| formula | space group | method | magnetic moment [Bohr magnetons per atom] |
|---|---|---|---|
| KNiSi2O6 | C2/c | PBE+U | 0.10 |
| V3CuP4O16 | Pm | r²SCAN | 0.25 |